IrSi in Pnma, 0.2 at.% excess Si by PBEsol + dilute-defect thermodynamics (remark: the same calculation in r2SCAN missed its lab check on diffusion in compounds; the perfect crystal would probably distort at 0 K; a lower path may exist; the crystal distorts easily, so it may depend on the cell; may not be converged with the cell's size) → effective activation energy at 300 °C of diffusion by the Ir vacancy, formation plus migration (along b) 3.26 eV, effective activation energy at 300 °C of diffusion by the Si antisite-vacancy pair, formation plus migration (along b) 2.65 eV, effective activation energy at 300 °C of diffusion by the divacancy, formation plus migration (along b) 4.77 eV
vacuum-separated HfO2 (110) slab containing 8 cation layers and constructed from the monoclinic structure (space group P21/c), 1 HCl adsorbed on each surface per 38 Å² cell by one-shot HSE06 on r2SCAN+rVV10 orbitals and geometries (remark: this method missed its lab check; sensitive to the arrangement of H; the k-mesh can miss a band edge) → ionisation energy (from the bulk band edge, mean of both faces) 8.92 eV
pristine Ir(111) surface, etch step HCl(g) → Cl (on 1 Ir) + H (on 1 Ir) (HCl breaking its H-Cl bond), A = 1.02 nm² per surface cell by r2SCAN+rVV10 (remark: not checked against measurements) → adsorption energy before reaction (negative if bound) -0.34 eV, reaction energy (from the separated reactants to the product) -1.21 eV
CHF3 adsorbed on fluorinated rutile TiO2(110), with 5.2 terminal F and 5.2 bridging F per nm², coverage 0.87 per nm², intact by ωB97M-V//r2SCAN+rVV10 (remark: not checked against measurements; depends on the slab's thickness; the surface is metastable, as it has a lower form) → adsorption energy (negative if bound) -0.25 eV